According to ωB97M-V//ωB97X-D3(BJ), gaseous Sb(NCO)3 (name: tris(isocyanato)antimony) has an energy of the relaxed cation relative to the cation at the neutral geometry of -0.61 eV and a ΔE_relax (anion, neutral geometry → anion geometry) of -1.51 eV.
At the PBEsol on r2SCAN+rVV10 geometries level, a free-standing (111) film of 6 cation layers cut from polar orthorhombic (Pca21) Hf0.5Zr0.5O2 (polar axis c, Hf and Zr in alternate planes, with 1 × (OH⁻ added on the positive face and H⁺ added on the negative face), doped with 2 Gd for Hf and 1 O vacancy per 45 Å² cell, dopants in the middle layers) (remark: not checked against measurements; the doped film is only metastable; sensitive to the arrangement of H; its sign can depend on which middle layer the dopants took) shows an E_vac offset change vs. undoped film (P+ face minus P− face) of 0.35 eV.
According to DFT-r2SCAN, an O atom (of a hydroxyl; neighbours Ga at 1.90 Å (which has 5 O), In at 2.22 Å (6 O), In at 2.54 Å (4 O); H at 0.977 Å; 0.98 Å from the defect) at interstitial H (charge -1; as a hydroxyl; nearest metals Ga at 2.3 Å, In at 2.7 Å, In at 2.8 Å, In at 3.1 Å and Ga at 3.2 Å) in amorphous oxide with a metal composition of In:Ga:Zn = 2:3:1 (remark: such values missed their lab check; a learned potential made the glass; it may ionize in a larger cell; metals trap two of the electrons, and in HSE06 such forms are almost never as stable as charge +1) has a ¹⁷O C_Q of -6.18 MHz and a η (EFG) of 0.56.
At the rev-vdW-DF2 level, C penetration into Mo(111) (C areal density 1.9 nm⁻², from the energetically preferred site in the top 2.15 Å to that 2.15–4.3 Å below the surface) (remark: this method missed its lab check) shows an overall activation energy (no ZPE) of 1.75 eV, a ZPE correction to the activation energy of -0.03 eV and a frequency prefactor evaluated at 300 °C of 8e+12 s⁻¹.
According to PBEsol on HSE06 geometries, Co on Ge's site in diamond-cubic Ge (space group Fd-3m) (at the measured lattice, charge 0, spin 1/2, about C3v symmetry, nucleus: Ge with 4 Ge at 2.44 to 2.45 Å, 6.17 Å from the atom with the most spin, mean of 3 alike) (remark: another electronic state than HSE06's; may be spin-contaminated) has a local spin population from Voronoi analysis of 0.014 electrons.
At the ωB97X-D3(BJ) level, the transition state of the gas-phase ligand exchange Ir(cod)Cp + Al(CH3)3 → Ir(CH3)(cod) + Al(CH3)2Cp (singlet path; cod: 1,5-cyclooctadiene) shows an incipient Al–C bond distance of 3.01 Å and a forming-bond Al-C Mayer BO of 0.12.
According to LC-ωPBE-D3(BJ)/SMD//B3LYP-D4, the Si(OH)3-NHSi(NH2)3 + H3O⁺ acid hydrolysis reaction in water (Si–N cleavage, silicon nitride cluster model) (microsolvated by 3 extra waters, 1 mol/L etchant, associative route) (remark: this method missed its lab check; ωB97M-V's Si-N barriers are far below those from measured etch rates) has a Gibbs free energy of activation ΔG‡ at 25 °C for the greatest climb from the reactants or any previously reached minimum of 53.8 kJ/mol and a log10 of the Eyring rate constant per bond (s⁻¹) at 25 °C and 1 M etchant of 3.4.
According to RPBE-D3//r2SCAN+rVV10, iPrOH adsorbed on bare GaAs(110) (0.74 intact molecules per nm²) (remark: the same calculation in r2SCAN+rVV10 missed its lab check) has an electronic adsorption energy ΔE_ads, exothermic negative of -0.84 eV.
At the LAK on r2SCAN geometries level, an O atom (bonded to 1 In, 1 Ga and 1 Zn; 3.40 Å from the defect) at an O vacancy with one H 3.7 Å away (charge -1; as H on metal; the missing O was bonded to 1 In, 1 Ga and 1 Zn; the metals nearest to the vacant site are In at 2.2 Å, In at 2.6 Å, Ga at 3.3 Å, Zn at 3.6 Å and Ga at 3.8 Å) in amorphous oxide with a metal composition of In:Ga:Zn = 2:1:1 (remark: such values missed their lab check; a learned potential made the glass; it may ionize in a larger cell; metals trap two of the electrons, and in HSE06 such forms are almost never as stable as charge +1; includes a lasting rearrangement of the glass) shows a ¹⁷O C_Q of 3.65 MHz.
At the LAK on r2SCAN geometries level, a Ga atom (bonded to 4 O; to 5 O without the defect; 2.29 Å from the defect) at an O vacancy holding one H (charge -1; as H on metal; the missing O was bonded to 1 In and 3 Ga; nearest metals Ga at 1.4 Å, Ga at 2.0 Å, Ga at 2.3 Å, In at 3.1 Å and Ga at 3.3 Å) in indium gallium oxide (amorphous, 1 In per 2 Ga) (remark: such values missed their lab check; a learned potential made the glass; metals trap two of the electrons, and in HSE06 such forms are almost never as stable as charge +1) shows a nuclear quadrupole coupling constant C_Q of ⁷¹Ga of 27.3 MHz.
According to ωB97M-V//ωB97X-D3(BJ), AlH(CH3)2 + CH3SH → AlH(CH3S)(CH3) + CH4 (gas-phase protonolysis) has an Eckart transmission coefficient for the highest-energy transition state at 100 °C of 2.4, an Eckart transmission coefficient for the highest-energy transition state at 200 °C of 1.7, an Eckart transmission coefficient for the highest-energy transition state at 300 °C of 1.5 and an Eckart transmission coefficient for the highest-energy transition state at 400 °C of 1.3.
At the RPBE//rev-vdW-DF2 level, H loss from SiH4* to give SiH3* and H* on the Si-terminated (112) facet of tetragonal-phase WSi2 already carrying 8.0 Cl adatoms per nm² (slab cell with a surface area of 1.24 nm²) (remark: the surface itself rearranges; the layer rearranges into a lower form than its reference; the layer has a lower arrangement that the search missed; counts from the reactant's rearranged layer; may include a further rebuilding of the surface; the reactant is unbound in this method, so this means little) shows an energy barrier for the surface reaction from the adsorbed initial state of 2.19 eV.
According to DD-r2SCAN, vanadium at the zinc position in sphalerite (ZnS) (total spin moment of 2 μB in the +1 charge state and 3 μB in the 0 charge state) (remark: such values missed their lab check) has an emission FWHM at 0 K for electron capture in charge state +1 of 0.28 eV and a FWHM at 0 K of the luminescence from hole capture by a centre of charge 0 of 0.28 eV.
According to harmonic transition-state theory on RPBE//rev-vdW-DF2, the reaction HCOOH* → CHOH* + O* on Ru(0001) precovered with 1.3 chd per nm² (1.59 nm² cell, chd: 1,3-cyclohexadiene) (remark: the search may have missed a lower arrangement of the layer; any barrier to entering the layer is left out) has a log10 of the reactive sticking probability at 300 °C, assuming no blocking by the layer of -12.3.
According to a mean-field microkinetic model on r2SCAN+rVV10//rev-vdW-DF2 (worse than guessing on published processes), thermal Ni2Al3 ALD on Al-terminated Ni2Al3(10-11) with Ni(iPr2DAD)2 as the nickel source and AlH(CH3)2 as the subsequent co-reactant (doses: 10 Pa for 2 s then 100 Pa for 10 s, with 5 s purges, iPr-dad: 1,4-diisopropyl-1,4-diazabutadiene) (remark: this model missed its lab check; the precursor already loosens a ligand as it lands; the model has no sink for the precursor's carbon, so any that stays limits growth; the cycles deposit an excess of the co-reactant's metal, with solid C favoured; the co-reactant alone keeps depositing its own metal) has a net growth per cycle (GPC) of Al at 400 °C of 1.9e+06 atoms/nm² and a net growth per cycle (GPC) of Ni at 400 °C of 0.00 atoms/nm².
At the DFT-r2SCAN level, Ga migration by the vacancy mechanism in RuTi (space group Pm-3m) (on Ru's site, paired with a vacancy of Ru) (remark: not checked against measurements; an upper bound; activation energies built on it missed their lab check) shows an E_m (3D) of 4.28 eV and a maximum saddle-point energy of the dopant-moving jumps, with the lowest dopant–vacancy pair as zero of 3.57 eV.
At the PBEsol + Landauer transport level, Co substituting for Al at the Σ7 (321)[-111] symmetric tilt grain boundary in CsCl-type NiAl (3.26 solute atoms per nm²) (remark: the same calculation in r2SCAN missed its lab check on pure metals' clean boundaries; the functionals differ widely on the added resistance; what a magnetic solute adds depends strongly on the functional; may not be converged) shows an additional specific resistance due to the solute of 0.107 fΩ m², a specific resistance (resistance × area) of 0.816 fΩ m², an electron reflection coefficient R (mean) of 46.1 % and a conductance per area from the Landauer formula of 0.5653 ×10¹⁵ S/m².
According to HSE06 on r2SCAN geometries, an O atom (bonded to 2 In and 1 Ga at 1.82 to 2.34 Å) in indium gallium oxide (amorphous, 1 In per 1 Ga) (defect-free, melt-quenched sample 6) (remark: such values missed their lab check; a learned potential made the glass) has a ¹⁷O C_Q of 3.85 MHz.
According to HISS, O-deficient site (V_O) with 2 F added, close to the a-La2O3/a-SiO2 interface (0.5 Å into the a-La2O3 from interface 1) (remark: one site in one model; shallow levels aren't counted) has an equilibrium trap charge state with E_F at E_v of a-La2O3 of 0.00 e and a q at E_F = E_CBM of amorphous La2O3 of -2 e.
At the PBEsol on HSE06 geometries level, a vanadium interstitial in zinc-blende Si0.5Ge0.5 (space group F-43m) (an ordered alloy, charge 0, spin 1/2, about C3v symmetry, nucleus: Si with 4 Ge at 2.38 to 2.42 Å and 1 V at 2.53 Å, 2.53 Å from the atom with the most spin) (remark: the ground state is unsure; the isotropic part lacks core polarization) shows a ²⁹Si Fermi contact term of 15.4 MHz and an anisotropic HF interaction constant b for ²⁹Si (defined by A∥ = a + 2b) of -0.45 MHz.
At the HSE06 ΔSCF on r2SCAN+rVV10 geometries level, a Ni atom (in C3NiO3; bonded to 3 C, and to O of the surface) of the adsorbed product of the step Ni(CO)4 → Ni(CO)3* + CO on α-cristobalite SiO2(101) with 4.9 single silanols per nm² (coverage 0.61 per nm²) (remark: not checked against measurements; the product may have lower forms; less sure for a transition metal in a compound) shows a Ni 2p3/2 XPS peak shift in binding energy, referenced to Ni with 4 bonded C neighbours in Ni(CO)4 vapour of -1.63 eV.
According to B3LYP-D4/C-PCM, the second intermediate in the aqueous cleavage of the Si-B bond of Si(OH)3-BH3⁻ (a cluster model of boron-doped silicon) by F⁻ (3 further explicit waters, etchant at 1 mol/L, dissociative path; at this point: with the bond broken and nothing in its place) (remark: continuum solvation is poor at so high a charge) has a Si–B distance to the leaving group of 2.632 Å.
At the r2SCAN+rVV10//rev-vdW-DF2 level, HCOO adsorbed on the (111) face of rhodium after preadsorption of 1.9 C5H4CH3 groups per nm² (slab cell with a surface area of 1.57 nm²) (remark: the same calculation in rev-vdW-DF2 missed its lab check on clean surfaces; the slab's lower magnetic state isn't used; the clean surface's cell may differ in width) shows an adsorption energy relative to that on the clean surface (positive = destabilized) of -0.10 eV.
At the DFT-r2SCAN level, a vacancy of O next to interstitial H in tetragonal SrTiO3 (space group I4/mcm) (charge +1, Cs but nearly C2v symmetry, local vibrational mode: the 2nd highest of 3, a bend or wag of H across its bonds to Ti and Ti) (remark: the perfect host has unstable modes in r2SCAN; the H fills the vacancy; may lie within the host's longitudinal optical band) shows a proportion of the vibrational mode's kinetic energy localised on the hydrogen of the defect of 0.94 and an angle of the mode eigenvector to the crystallographic c axis at the defect's hydrogen atom of 11 °.
According to ωB97M-V//ωB97X-D3(BJ), the vapor-phase conversion of Si(CH3)3(N(CH3)2) to SiCl(CH3)2(N(CH3)2) through ligand exchange with SiCl(CH3)3 (coproduct Si(CH3)4) (remark: not checked against measurements) has an enthalpy of the singlet transition state for step 1 of 2 relative to the separated reactants at 298 K of 213.9 kJ/mol.
According to DFT-r2SCAN, Mn on Al's site in Al7BN8 (space group Cm) (an ordered alloy, on the 4b site with 4 N neighbours at a mean 1.90 Å) has a number of unpaired spins in charge state +3 of 1, a number of unpaired spins in charge state +2 of 2, a number of unpaired spins in charge state +1 of 3, a number of unpaired spins in charge state 0 of 4, a number of unpaired spins in charge state -1 of 5 and a number of unpaired spins in charge state -2 of 4.
At the DFT-r2SCAN level, an In atom (bonded to 5 O at 2.06 to 2.24 Å) (the higher in coupling of 2 such) in indium zinc oxide (amorphous, 2 In per 1 Zn) (defect-free, melt-quenched sample 8) (remark: such values missed their lab check, which had only other elements; a learned potential made the glass) shows a ¹¹⁵In NQCC (C_Q) of 97 MHz and a η (EFG) of 0.01.
At the LAK ΔSCF on r2SCAN geometries level, the O atom (of those within 4 Å) whose 1s level changes most at an O vacancy (charge +2) in amorphous oxide with a metal composition of In:Ga:Zn = 2:1:3 (remark: not checked against measurements; a learned potential made the glass; some sites include a lasting rearrangement of the glass) shows a 1σ width of the O 1s core-level shift (CLS) distribution for 30 sites of 0.43 eV.
At the DD-r2SCAN level, Nb on Ga's site in CuAu-I ordered InGaAs2 (space group P-4m2) (an ordered alloy, in its lowest form at each charge) (remark: not checked against measurements) shows a relaxation volume for q = +1, E_F at the VBM of 8.7 Å^3, a relaxation volume ΔV_rel of the +1 charge state, Fermi energy at the conduction band edge of 24.6 Å^3, a sensitivity of the defect formation energy to biaxial tensile strain in the (001) plane, charge state +1, electron chemical potential at the VBM of -92 meV/% and a sensitivity of the formation energy to tensile strain along [100] of the tetragonal unit cell with transverse directions stress-free, charge state +1, E_F = VBM of -45 meV/%.
According to ωB97X-D3(BJ), the product complex of the gas-phase ligand exchange InH2F + BH3 → InH3 + BH2F (singlet) has a B-F bond distance (bond that forms during the reaction) of 1.51 Å and a boron-fluorine bond order from Mayer analysis for the bond that the reaction forms of 0.69.
At the harmonic transition-state theory on RPBE//rev-vdW-DF2 level, the reaction HCOOH* → COOH* + H* on Ir(111) precovered with 3.1 acac per nm² (1.61 nm² cell, acac: acetylacetonate) (remark: the layer rearranges into a lower form than its reference; the layer has a lower arrangement that the search missed; counts from the reactant's rearranged layer; the top may be too high, as its layer is in a higher form than the reactant's; the search may have missed a lower arrangement of the layer) shows a log10 k_fwd (s⁻¹) at 200 °C of -10.4, a log10 k_fwd (s⁻¹) at 300 °C of -6.6 and a log10 k_fwd (s⁻¹) at 400 °C of -4.0.
According to DD-PBE0 on HSE06 geometries, yttrium at the aluminum position complexed with lanthanum at the aluminum position in alpha-Al2O3 (space group R-3c) (charge +2, spin 1, about C1 symmetry, nucleus: O with 2 Al at 1.88 to 1.95 Å, 1 O at 2.14 Å, 1 La at 2.22 Å and 1 Y at 2.26 Å, 6.04 Å from the atom with the most spin) has a ¹⁷O hyperfine coupling (A_xx + A_yy + A_zz)/3 of -40.9 MHz, a uniaxial hyperfine constant b of the oxygen-17 nucleus (A∥ = a + 2b) of -33.6 MHz, a ¹⁷O C_Q of -6.46 MHz and a local spin population from Voronoi analysis of 0.399 electrons.